1. Cs2NiCl5(100) surface in I4mm, #107, 14.4 Å film: HISS magnetic moment 0.12 μB/atom
2. Ga2V2O7(010) surface in C2/m, #12, 4.3 Å film: HISS magnetic moment 0.18 μB/atom
3. gadolinium ditelluride(100) surface in P4/nmm, #129, 4.4 Å film: HSE06 (remark: doubtful) magnetic moment 2.33 μB/atom
4. Sc3CoCu2(101) surface in P4/mmm, #123, 9.0 Å film: PBEsol magnetic moment 0.02 μB/atom
5. Mg4CuO5 in I4/m, #87: v2-sregTM magnetic moment 0.10 μB/atom
6. Ce2InGe2 in P4/mbm, #127: LDA magnetic moment 0.21 μB/atom
7. LiTl2TiCl6 in P-3m1, #164: PBEsol magnetic moment 0.10 μB/atom
8. CeRuAsO in P4/nmm, #129: HISS magnetic moment 0.27 μB/atom
9. TmZnSn2 in P4/nmm, #129: WC magnetic moment 0.30 μB/atom
10. BaMn2PAs(100) surface in I4mm, #107, 7.6 Å film: r2SCAN magnetic moment 1.08 μB/atom
11. GdCuIn(10-10) surface in P-62m, #189, 6.4 Å film: PBEsol magnetic moment 2.44 μB/atom
12. Zr3CoAl3Sn2(10-10) surface in P-62m, #189, 6.0 Å film: r2SCAN magnetic moment 0.00 μB/atom
13. Fe4Ni5, slab model of the (100) surface, about 11 Å thick ({110} on the underlying cubic axes), with Ru for the outermost Fe: mBEEF magnetic moment 1.61 μB/atom
14. GdHg, slab model of the (110) surface, about 13 Å thick, with La for the outermost Gd: r2SCAN magnetic moment 2.39 μB/atom
15. Hf5MoFe4(110) surface in P4/mmm, #123, 8.8 Å film: HSE06 magnetic moment 0.68 μB/atom
16. FeRh2Co(100) surface in I-4m2, #119, 7.3 Å film: HSE06 magnetic moment 1.84 μB/atom
17. NiO2F(110) surface in C222_1, #20, 4.0 Å film: r2SCAN magnetic moment 0.25 μB/atom
18. MgNbCo2(110) surface in P4/mmm, #123, 8.6 Å film: LDA magnetic moment 0.00 μB/atom
19. Co3Si in Cmcm, #63: BEEF-vdW magnetic moment 0.73 μB/atom
20. ScFe4As2(100) surface in P4_2/mnm, #136, 3.5 Å film: PBEsol magnetic moment 1.11 μB/atom
21. VPtSSe3 in Cm, sheet, 2 layers: HSE06+D3(BJ) magnetic moment 0.17 μB/atom
22. Nb2Co3Cu(010) surface in Ama2, #40, 4.1 Å film: PBEsol magnetic moment 0.29 μB/atom
23. CaCoO2 in Cmmm, #65: PBEsol magnetic moment 0.50 μB/atom
24. FePt2Au(110) surface in P4/mmm, #123, 7.8 Å film: LDA magnetic moment 0.93 μB/atom
25. ZrFePd4 in F-43m, #216: LDA magnetic moment 0.54 μB/atom
26. TiVO4(010) surface in P2_1/m, #11, 9.2 Å film: HSE06 magnetic moment 0.17 μB/atom
27. Ni3Fe in P6_3/mmc, #194: optB86b-vdW+SOC magnetic moment 1.14 μB/atom [measured: Ni3Fe (Cu3Au type, Pm-3m): saturation moment per atom 1.2 μB (ordered, approximate)]
28. MgMnGe in P4/nmm, (100) surface, 9.6 Å film: LDA magnetic moment 0.83 μB/atom
29. ErHCl in R-3m, #166, 2D sheet, 1 layer: HSE06+D3(BJ) magnetic moment 1.01 μB/atom
30. RhNi3(111) surface in Pm-3m, #221, 6.2 Å film: vdW-DF-cx (remark: doubtful) magnetic moment 0.75 μB/atom
31. Pt5Ni in P-62m, (10-10) surface, 8.1 Å film: PBEsol magnetic moment 0.38 μB/atom
32. Mn2Ge in P6_3/mmc, #194: r²SCAN+SOC magnetic moment 1.98 μB/atom